Calculated properties

compound, symmetry, case, functional, remark, calculated gap between filled and empty levels [eV]
Sr4PSbI2, "P2/m, no. 10", "germanium on the antimony site (Ge_Sb), 1 out of 4", DFT (PBEsol), -, 0.223
stannite-type SnHgCu2Se4, -, "rhodium on the copper site (Rh_Cu), 1 out of 8", DFT (r2SCAN), "doubtful: the moment doesn't fit the electron count, so bands are partly filled on this k-mesh", 0.000
Ga2InAs3, "P31m, no. 157", "tellurium on the arsenic site (Te_As) (next to 4 Ga), 1 out of 18", OFR2, -, 0.000
D019 trititanium aluminide, -, "niobium on the aluminum site (Nb_Al), 1 out of 6", hybrid DFT (HSE06), -, 0.000